DFT results

## Si-I, interstitial Cd, charge +1, spin 1/2, about Td symmetry, nucleus: Si with 4 Si at 2.34 to 2.35 Å, 4.88 Å from the atom with the most spin, mean of 4 alike
r2SCAN on HSE06 geometries results
remark: this charge is never the stable one; probably depends on the cell's size
spin-up minus spin-down electron count in the atom's Voronoi cell: 0.042 electrons

## H₂O* → OH* + H* on ethylbenzene-precovered Ru(0001) (1.3 molecules/nm²), 1.59 nm² cell, PhEt: ethylbenzene
RPBE//rev-vdW-DF2 results
remark: not checked against measurements
reaction energy relative to isolated adsorbed species, without coadsorbate interactions: -0.31 eV

## reaction MoCp(NO)* → Mo(NO)* + (Cp)* on Mo(321)
rev-vdW-DF2 results
remark: this method missed its lab check; DFT didn't follow the whole path
barrier height from the adsorbed reactant to the transition state: 0.93 eV

## gas-phase negative ion formation via e⁻ + PtI₂ → PtI⁻ + I
CCSD(T)//ωB97X-D3(BJ) results
remark: not checked against measurements
0 K thermochemical limit for the reaction: 0.16 eV

## gas-phase reaction SiCl3(NEtMe) → SiCl3(NHMe) + C2H4
CCSD(T)//PBE0-D3(BJ) results
remark: not checked against measurements
Δ‡H at 298 K (one step): 305.4 kJ/mol

## bare alpha-Al₂O₃ (0001), C atom (bonded to H, O and 2 C; one of 4 alike) of intact adsorbed Ti(OiPr)4, adsorbate coverage of 0.73 per nm²
HSE06 ΔSCF on r2SCAN+rVV10 geometries results
remark: its lab check passed, but had no case like this
C 1s core-electron binding energy (CEBE) from the adsorbate-free substrate's vacuum level on a scale anchored to one measured line: 291.57 eV

## amorphous In-Ga-Zn-O (In:Ga:Zn = 1:3:6), O atom (bonded to 1 In, 1 Ga and 1 Zn; 3.98 Å from the defect) at an O vacancy holding one H (charge -1; as H on metal; the missing O was bonded to 1 Ga and 2 Zn; nearest metals Ga at 1.5 Å, Zn at 1.7 Å, Zn at 1.8 Å, Zn at 2.7 Å and Ga at 3.3 Å)
DFT (r2SCAN) results
remark: such values missed their lab check; a learned potential made the glass; metals trap two of the electrons, and in HSE06 such forms are almost never as stable as charge +1
¹⁷O quadrupole coupling constant (C_Q): 5.39 MHz
quadrupolar asymmetry parameter ηQ: 0.37

## bare Cu(111) slab, H2O adsorbed on a full inhibitor layer of pyridine (bound by pyridine → C5H4N* + ½ H2; 4.7 per nm²), cell footprint 1.48 nm²
transition-state theory on rev-vdW-DF2//r2SCAN+rVV10 results
remark: r2SCAN+rVV10 missed its lab check on layers' densities and losses
common logarithm of k_des in s⁻¹ for the molecularly adsorbed species leaving intact at 150 °C: 12.9